First-principles data

r2SCAN meta-GGA gives a Zn atom (bonded to 4 O; to 5 O without the defect; 3.58 Å from the defect) at an O vacancy holding two H (charge 0; as two H on metals; the missing O was bonded to 2 In and 1 Zn; nearest metals Zn at 1.8 Å, In at 1.9 Å, In at 2.4 Å, In at 3.1 Å and Zn at 3.6 Å) in In-Zn-O in the amorphous phase (In:Zn at. ratio 1:2) (remark: such values missed their lab check; a learned potential made the glass) a quadrupole coupling C_Q of ⁶⁷Zn of -17.4 MHz and a field-gradient asymmetry η of 0.31.